{"compound": "Y3Cu4W8AsO32", "space_group": "C2, No. 5", "system": "spin-unpolarized", "method": "HSE06", "cell volume per atom [Å3/atom]": 12}
{"compound": "Ca3Pd6Bi5", "space_group": "Immm", "method": "r2SCAN", "cell volume per atom [Å3/atom]": 23}
{"compound": "LiZn4Hf4N8", "space_group": "P3m1", "system": "no spin", "method": "r2SCAN", "cell volume per atom [Å3/atom]": 12}
{"compound": "ReOs", "space_group": "P-6m2, No. 187", "method": "r2SCAN", "cell volume per atom [Å3/atom]": 14}
{"compound": "CdSbP", "space_group": "C2, No. 5", "method": "r2SCAN+rVV10", "cell volume per atom [Å3/atom]": 26}
{"compound": "IrNb9S20", "space_group": "P-1", "method": "r2SCAN+rVV10", "cell volume per atom [Å3/atom]": 20}
{"compound": "Mn3CoSi", "space_group": "P213, No. 198", "method": "r2SCAN", "cell volume per atom [Å3/atom]": 12}
{"compound": "Pt2NiSn", "space_group": "I4/mmm, No. 139", "method": "LDA", "cell volume per atom [Å3/atom]": 15}
{"compound": "Cu16Hg7BeGe8S32", "space_group": "Cm, No. 8", "method": "r2SCANh", "cell volume per atom [Å3/atom]": 20}
{"compound": "LaNi2GeSb", "space_group": "P4/nmm, No. 129", "method": "r2SCAN", "cell volume per atom [Å3/atom]": 19}
{"compound": "La27Pt17Cu", "space_group": "P1", "method": "r2SCAN", "cell volume per atom [Å3/atom]": 28}
{"compound": "ErNi4In", "space_group": "F-43m, No. 216", "method": "r2SCAN", "cell volume per atom [Å3/atom]": 14}